Calculated properties

Compound & Symmetry & System & Functional & Remark & Result \\
\hline
NiAs-type VP & P63/mmc & - & WC & doubtful & ⟨v_F⟩ 2.309 10⁵ m/s \\
TaGe & P63/mmc & - & DFT-PBE & - & ⟨v_F⟩ 5.105 10⁵ m/s \\
rhombohedral Ag1 Cl1 Ni1 P1 & R3m & lattice fixed to that of AgNiPBr & WC & - & ⟨v_F⟩ 2.261 10⁵ m/s \\
hexagonal Hf1 N2 V1 & P-6m2 & - & rVV10 & doubtful & ⟨v_F⟩ 3.116 10⁵ m/s \\
bcc Ag & - & - & DFT-PBE & - & ⟨v_F⟩ 13.97 10⁵ m/s \\
B2 IrAl & - & - & revTPSS & - & ⟨v_F⟩ 4.784 10⁵ m/s \\
CoNiPCl & P3m1 & - & DFT-PBE & - & ⟨v_F⟩ 2.999 10⁵ m/s; maximum spin magnetic moment on a single atom 1.867 μ_B \\
AuCu3-type ScGa3 & - & - & DFT (r2SCAN) & doubtful & ⟨v_F⟩ 6.411 10⁵ m/s \\